First-principles data

With r²SCAN, we obtain for Fe₄Co₂TeSe₅ (P-6m2) a theoretical density of 6.84 g/cm^3, a formation energy ΔEcp relative to the most competing phases of 153 meV/atom, a cohesive energy of 3.79 eV atom⁻¹ and a D(EF) of 0.48 per eV per atom.

Calculations on InNb₂Ti₂ (P4/nmm) with r²SCAN yield a theoretical density of 7.23 g/cm^3, a cohesive energy of 5.05 eV atom⁻¹ and a D(EF) of 1.046 per eV per atom.

Calculations on rock-salt SnP (Fm-3m) with PBEsol yield a theoretical density of 5.93 g/cm^3, a formation energy ΔEcp relative to the most competing phases of 5 meV/atom and a D(EF) of 0.31 per eV per atom. Measurements on it find a density of 5.86 g/cm³ (NaCl type, high-pressure phase quenched to ambient, powder X-ray diffraction).

Calculations on TeO₂ (tellurium(IV) oxide) (P4₂/mnm) with r²SCAN yield a theoretical density of 6.10 g/cm^3, a cohesive energy of 3.37 eV atom⁻¹ and a D(EF) of 0.026 per eV per atom. As measured, TeO2 (P41212) has a density of 5.89 g/cm³ (288 to 298 K) and a cohesive energy of 3.57 eV per atom (heats of formation).